formula, space group, case, method, remark, result
the Σ5 (210)[001] symmetric tilt grain boundary in diamond-cubic Si, -, -, DFT-r2SCAN, -, shortest Si-Si distance 2.32 Å
MoSi2, I4/mmm, "C11b-type structure, under isotropic tensile stress", DFT-r2SCAN, -, "shortest Si-Si distance (among the unstrained crystal's neighbours, at the highest stress) 2.67 Å; longest Si-Si distance (among the unstrained crystal's neighbours, at the highest stress) 3.06 Å; shortest Mo-Si distance (among the unstrained crystal's neighbours, at the highest stress) 2.87 Å; longest Mo-Si distance (among the unstrained crystal's neighbours, at the highest stress) 3.04 Å"
Si substituting for Ni at the (011) twin boundary in MnP-type NiSi, -, 1.51 solute atoms per nm², DFT-r2SCAN, -, "shortest Si-Si distance 2.43 Å; shortest Si-Ni distance 2.48 Å; Bader charge of the Si solute 0.11 e; expansion normal to the boundary, relative to the clean one 0.14 Å"
Ti5Si3, P63/mcm, -, rev-vdW-DF2, -, shortest Si-Si distance 3.020 Å; shortest Si-Ti distance 2.556 Å; shortest Ti-Ti distance 2.552 Å
gaseous Si5H12⁻, -, "doublet, anion of: neopentasilane", ωB97X-D3(BJ), -, shortest Si-Si distance (center to ligand) 2.318 Å; longest Si-Si distance (center to ligand) 2.445 Å; smallest Si-Si-Si angle (at the central atom) 95 degrees; largest Si-Si-Si angle (at the central atom) 159 degrees
Ta2Si, I4/mcm, -, rev-vdW-DF2, -, shortest Si-Si distance 2.538 Å; shortest Si-Ta distance 2.633 Å; shortest Ta-Ta distance 2.843 Å
Si substituting for Ti at the (101) twin boundary in C54 TiSi2, -, "1.24 solute atoms per nm², axes named a < b < c", DFT-r2SCAN, -, "shortest Si-Si distance 2.43 Å; shortest Si-Ti distance 2.68 Å; Bader charge of the Si solute -0.12 e; expansion normal to the boundary, relative to the clean one -0.02 Å"
C11b-WSi2 (213) twin, -, -, DFT-r2SCAN, -, shortest Si-Si distance 2.54 Å; shortest Si-W distance 2.53 Å; shortest W-W distance 2.81 Å
CoSi2, Fm-3m, "CaF2 structure, [111] tensile test at a constant negative hydrostatic pressure of magnitude 2 GPa, other stresses relaxed, stress and strain zeroed at that pressure", DFT-r2SCAN, the structure may change to another form before the highest stress; past the first instability in r2SCAN, "shortest Si-Si distance (among the unstrained crystal's neighbours, at the highest stress) 2.54 Å; longest Si-Si distance (among the unstrained crystal's neighbours, at the highest stress) 3.27 Å; shortest Co-Si distance (among the unstrained crystal's neighbours, at the highest stress) 2.41 Å; longest Co-Si distance (among the unstrained crystal's neighbours, at the highest stress) 2.80 Å"